DFT (r2SCAN) predicts that AgV$_{4}$Se$_{8}$ [C2/m] has a states at the Fermi level of 0.27 per eV per atom.

DFT (r2SCAN) gives ZrRh2IrB [P4/mmm] a states at the Fermi level of 0.030 per eV per atom.

DFT (r2SCAN) predicts that La$_{4}$PdSn [P2$_{1}$/m] has a states at the Fermi level of 1.04 per eV per atom.

DFT (r2SCAN) predicts that SrY$_{3}$Ru [Pmma] has a states at the Fermi level of 0.76 per eV per atom.